The band of the symmetric N-H stretch of weakly hydrogen-bonded NH2 bonded to Si (one mode per cell) at the reacting site after the step N-H* + SiMe3Cl → N-SiMe2Cl* + CH4 on β-Si₃N₄(0001) covered with NH₂ (6.0 nm⁻²) and NH (6.0 nm⁻²) (simulation cell of 1.5 nm²) was studied in rev-vdW-DF2 (remark: the product may have lower forms), where its average length of the stretching bonds equals 1.022 Å.

Within DFT (PBEsol), the band of the Si-O stretch of OH bonded to Si (the 2nd highest in wavenumber of 3 such; one mode per cell) at the reacting site after the step O-SiHCl2* + H2O → O-SiHCl(OH)* + HCl (earlier: SiHCl3 binds at O-H and loses Cl as HCl) on a-SiO₂ with 4.1 surface OH sites per nm² (simulation cell of 1.5 nm²) (remark: one small patch, and a learned potential made the glass; the product may have lower forms) is found to have an average length of the stretching bonds of 1.616 Å.

Within DFT (PBEsol), the band of the Ge-H stretch of GeH bonded to three Si (one mode per cell) at the reacting site after the step PH3(g) → PH2* + H* (at the two atoms of one dimer (bare Si and bare Ge)) on Si(001)-2×1 surface without adsorbates (simulation cell of 2.4 nm²) (remark: the product may have lower forms) is found to have an average length of the stretching bonds of 1.546 Å.

Within rev-vdW-DF2, the band of the Mo-F stretch of F bonded to Mo (one mode per cell) at the reacting site after the step MoF6 → MoF5* + F* on bare (0001)-oriented Ru (simulation cell of 1.0 nm²) (remark: the product may have lower forms) is found to have an average length of the stretching bonds of 1.852 Å.